Simulation summary

| Crystal | Symmetry | Method | Lattice thermal conductivity in r2SCAN+U at 300 K in the worst direction [W/(m K)] | Ratio of the lattice thermal conductivity in r2SCAN+U at 300 K in the best direction to that in the worst | Mean width of the phonons, as a share of their frequency, in r2SCAN+U at 300 K [%] | Share of the heat-carrying phonons' scattering that is by four-phonon collisions at 300 K by the Boltzmann equation in r2SCAN+U [%] | Lattice thermal conductivity in its best direction at 300 K by the Boltzmann equation in r2SCAN+U [W/(m K)] | Free path beyond which half of the heat is carried at 300 K by the Boltzmann equation in r2SCAN+U [nm] |
|---|---|---|---|---|---|---|---|---|
| YCoO3 | Pnma | r²SCAN+U | 10.63 | 1.0 | 1.2 | 4 | 11.02 | 68.1 |
| Li2NiO3 | C2/m | r²SCAN+U | 7.89 | 2.0 | 2.0 | 13 | 15.39 | 25.3 |